At the PBEsol+D3(BJ) level, CdAl₄As₂P₂S (space group Pm) (remark: doubtful: it includes the strain energy of another functional's geometry) shows an energy relative to the composition-weighted average of CdAl₄P₄S and CdAl₄As₄S in their R3m forms of 4.085 meV atom⁻¹.